rhombohedral magnesium scandium gallium oxide MgScGaO₄ [R3m] by MACE-MPA-0+D3(BJ) (machine-learned potential) → volume 11.4 Å³/atom
orthorhombic ordered W₀.₅Mo₀.₅O₃ [Imma], pressurized to 3 GPa by r²SCAN → volume 13.8 Å³/atom